Calculated properties

PbCdSn2SeS3 (space group Cm, No. 8) was studied in CAM-B3LYP (remark: doubtful: it includes the strain energy of another functional's geometry), where its mixing energy relative to PbCdSn2Se4 and PbCdSn2S4 in the C2/m structure equals 2.429 meV per atom.